| Crystal | Symmetry | System | Functional | Remark | Substitution energy [eV] |
|---|---|---|---|---|---|
| 15R-SiC | R3m | Pt substituting for Si (site 4 of 5), 1 in 35 | AM05 | doubtful: it includes the strain energy of another functional's geometry | 5.17 |